Calculated properties

We ran DD-RSH-CAM on SnFI [Pnma, orthorhombic] and found that its calculated lowest direct band-gap energy E<sub>dir</sub> is 3.470 eV.